Simulation summary

At the DFT-r2SCAN level, D03 TbMg<sub>3</sub> shows a mean Bader charge (Tb) of 0.52 e and a mean Bader charge (Mg) of -0.17 e.
At the DFT-r2SCAN level, MnP-type PdGe shows a unscreened plasma energy of free electrons of 5.16 eV, a least unscreened plasma energy over polarisations of 4.59 eV, a lowest plasmon of 17.84 eV, a sunlight absorbed by an opaque piece of 41 %, a daylight through a 10 nm film of 20 % and a width of hyperbolic range of 0.00 eV.